DFT results

HSE run on C5FeS5 (space group C2/c, No. 15) finished: electron effective mass = 2.85 m₀
r2SCAN+rVV10 run on C7H4Br2S (space group P2_1/m, No. 11) (remark: doubtful) finished: electron effective mass = 1.75 m₀
HSE06+D3 run on gallium(II) sulfide (space group R-3m, No. 166), (10-10) biaxial strain, ε = -2% finished: electron effective mass = 0.49 m₀
r²SCAN run on CaIn2Se4 (space group P-42m) finished: electron effective mass = 0.21 m₀
r2SCAN+D3(BJ) run on CH3Cl3Sn (space group Pnma, No. 62), strained +2.4% in shear between [001] and [010] finished: electron effective mass = 0.74 m₀
vdW-DF run on delafossite LaCuO2 (space group R-3m) finished: electron effective mass = 0.82 m₀
r2SCAN+D3(BJ) run on helium (space group Im-3m, No. 229) (remark: doubtful: two programs disagree under rVV10) finished: electron effective mass = 2.02 m₀
HSE run on Zn2OCl2 (space group Fddd, No. 70), under uniaxial strain of +0.5% in the [001] direction finished: electron effective mass = 0.32 m₀